Calculated properties

tetragonal InGaAlN3 [P-4m2], Pmm2 order with 40% unlike pairs
functional: MACE-MPA-0 (machine-learned potential)
remark: doubtful: a label or description may not fit the structure that was computed
relative energy taking the Pmm2 atomic ordering with 60% unlike-species pairs as zero: 0.581 meV/atom